Calculated properties

* CsSbF4 (Pbam), self-trapped hole: r²SCAN EST 1.67 eV, trap level above the valence band edge 3.46 eV, energy cost of the lattice distortion 1.79 eV, migration barrier 0.61 eV
* MgSi0.375Ge0.625P2 (I-42d, No. 122), configurationally random alloy: HSE06 theoretical band gap with SOC 2.05 eV, theoretical bandgap bowing coefficient b 0.06 eV